Computed values

We ran rev-vdW-DF2 on SiH(NMe2)3 adsorbed on bare C54-TiSi2(001) (coverage 0.64 per nm², intact) (remark: the thin slab distorts; the surface is metastable, as it has a lower form) and found that its shortest H(adsorbate)-Ti(surface) bond length is 2.03 angstrom.
When Ta(NMe2)5 adsorbed on bare rutile TiO2(110) (adsorbed as the whole molecule, 0.87 per square nanometre) is calculated with r2SCAN+rVV10 (remark: the gap nearly closes, so it's sensitive to the cell and method), the shortest H(adsorbate)-Ti(surface) bond length is 2.24 angstrom, the largest change in Ta-N bond length on adsorption is 0.046 angstrom, the largest change in C-H bond length on adsorption is 0.025 angstrom and the largest change in C-N bond length on adsorption is -0.020 angstrom.